First-principles data

With DFT (r2SCAN), we obtain for C2GdMo in Pnma, No. 62 a shear modulus of 103 GPa and a Young's modulus of 264 GPa.